Computed values

Formula  Case  Functional  Smallest Ni-Si spacing around the Ni solute [Å]  Smallest Ni-Ti spacing around the Ni solute [Å]  net Bader charge of the Ni solute [e]  Voronoi cell volume of the Ni solute [Å3]
Ni substituting for Si at the (113) twin boundary in C54 TiSi2  most stable site, one solute atom per 0.72 nm², with a the shortest axis and c the longest  r2SCAN  2.23  2.61  -1.03  11.5